DFT results

With r2SCAN+rVV10, we obtain for YAgBi<sub>2</sub> (P4/nmm) a current spin polarization (I<sub>maj</sub> − I<sub>min</sub>)/(I<sub>maj</sub> + I<sub>min</sub>) of 0.0 %, an rms electron velocity at the Fermi level of 8.83 10⁵ m/s, a minimum plasma frequency over all directions of 2.93 eV, a bulk resistivity times mean free path, ρ<sub>0λ</sub> of 22.1 10⁻¹⁶ Ω m², a product of bulk resistivity and mean free path along the most favourable axis of 18.1 10⁻¹⁶ Ω m² and a ρ<sub>0λ</sub> along the worst transport axis of 39.7 10⁻¹⁶ Ω m².
Calculations on GeSi<sub>3</sub>O<sub>8</sub> (C2) with r2SCAN meta-GGA yield a calculated VBM–CBM gap of 5.62 eV.
Calculations on BaY<sub>2</sub>Bi<sub>4</sub>Te<sub>2</sub> (P4mm) with rev-vdW-DF2 yield a ΔE<sub>f</sub> of -0.87 eV/atom.
With r2SCAN+rVV10, we obtain for CsAgZnTe<sub>2</sub> (Cmme) a net magnetic moment μ of 0.00 μ_B/atom.
Calculations on Ra<sub>2</sub>CaBr<sub>6</sub> (P-62m) with r2SCAN+rVV10 yield a volume per atom of 32.2 Å³/atom.
Calculations on RbNbB<sub>2</sub>O<sub>6</sub> (Pmn2<sub>1</sub>) with r2SCAN meta-GGA yield a d<sub>h</sub> of 3.2 pC/N, a minimum principal piezoelectric strain coefficient for a field along the polar axis of -2.0 pC/N, a largest shear component of the piezoelectric tensor d<sub>ij</sub> of 5.1 pC/N and a maximum thickness-shear electromechanical coupling coefficient k² of 0.8 %.
Calculations on MnFe<sub>2</sub>Pd (Fm-3m) with r2SCAN meta-GGA yield a density of 8.45 g/cm3, a ΔE vs. competing phases of 382 meV/atom, a cohesion energy of 4.06 eV/atom and a DOS at E<sub>F</sub> of 0.84 per eV per atom.
With r2SCAN+U, we obtain for Ba2MgMoO6 (Fm-3m) a density of 6.14 g/cm3 and a ΔE vs. competing phases of -39 meV/atom.